First-principles data

CuO (Pca21), on the lattice of SnO by r²SCAN+rVV10 → magnetization M 0.44 μB per atom
Cs<sub>2</sub>NaLiMn<sub>2</sub>Te<sub>4</sub> (C222) by PBEsol (remark: not the ground state) → magnetization M 1.00 μB per atom